Computed values

| Compound | Space group | Case | Theory | Remark | Result |
|---|---|---|---|---|---|
| CoGa2 (1 0 0) | I4/mmm | d_slab = 5.9 Å | r2SCAN | - | average DOS within approximately ±0.2 eV of the Fermi level 0.585 states/eV per atom |
| BaBi2O6 | P-31m | - | r2SCAN+D4 | doubtful | hole effective mass (harmonic mean over directions) 2.242 m_0 |